Calculated properties

Formula & Space group & Method & Result \\
\hline
Zr$_3$TaFe$_4$ & P4/mmm, tetragonal & DFT (r2SCAN) & D(E$_F$) with spin-orbit interaction 0.48 per eV per atom; cohesive energy E$_c$ including the spin-orbit interaction 5.37 eV/atom \\
La$_3$Au$_8$Sn$_3$ & C2/m, monoclinic & DFT (r2SCAN) & D(E$_F$) with spin-orbit interaction 0.38 per eV per atom \\